Simulation summary

Formula & Space group & Case & Theory & Remark & Ionisation energy [eV] \\
\hline
(110)-oriented orthorhombic Al$_{3}$PN$_{2}$ surface & Cmc2$_{1}$, orthorhombic & 15.1 Å thick film & rSCAN & - & 5.97 \\
rhombohedral Na$_{2}$H$_{6}$SnO$_{6}$ & R-3, rhombohedral & 2D slab, layer number N = 1 & PBE0@PBE & - & 7.78 \\
(100)-oriented tetragonal NaZnP surface & P4/nmm, tetragonal & 8.0 Å thick film & PBE+D3(BJ) & - & 3.60 \\
(001)-oriented rutile-type zirconium dioxide surface & - & 4.8 Å thick film & DFT (r2SCAN) & - & 4.87 \\
indium(I) chloride (InCl) & - & slab cut parallel to the (001) plane, thickness ≈ 9 Å & hybrid DFT (HSE06) & - & 5.39 \\
orthorhombic hafnium nitride chloride (HfNCl) & Pmmn, orthorhombic & 2D slab, 2-layer & DFT (PBE) & - & 6.16 \\
monoclinic SnPtS$_{2}$Se$_{2}$ & C2/m, monoclinic & 2D slab, 3-layer & r2SCAN+rVV10+SOC & - & 5.64 \\
(11-20)-oriented rhombohedral AgScS$_{2}$ surface & R3m, rhombohedral & 5.6 Å thick film & hybrid DFT (HSE06) & - & 6.28 \\
monoclinic ordered InTe$_{0.5}$Se$_{0.25}$S$_{0.25}$ & Pm, monoclinic & 2D slab, 2-layer & DFT (LDA) & - & 5.53 \\
H3OCl & - & S substituting for O in a sheet, 1 in 4 & DFT (PBEsol) & doubtful: it relaxed to a cell whose proportions differ from the given one's by over 8% & 7.53 \\
sanmartinite (zinc tungstate) & - & (010) face, 11.4 Å thick film & MS2 & - & 7.26 \\
(11-20)-oriented trigonal GaAl$_{2}$AsSb$_{2}$ surface & P3m1, trigonal & 4.3 Å thick film & HSE06@PBE & - & 5.51 \\
monoclinic Hf$_{2}$ZrS$_{2}$Se$_{4}$ & Cm, monoclinic & 2D slab, 2-layer & PBE0@PBE & - & 6.43 \\
(11-20)-oriented trigonal SnGe$_{2}$SeTe$_{2}$ surface & P3m1, trigonal & 8.3 Å thick film & hybrid DFT (HSE06) & - & 4.86 \\
Mg4ZnO5 & C2/m & (100) surface, 17.2 Å film & SCAN & - & 4.42 \\
(010)-oriented monoclinic AlGa$_{2}$B$_{3}$N$_{6}$ surface & Cm, monoclinic & 12.9 Å thick film & SCAN & doubtful: the cells may differ in a second way, such as a distortion that only some of them made, so their differences needn't come from the stated change & 5.01 \\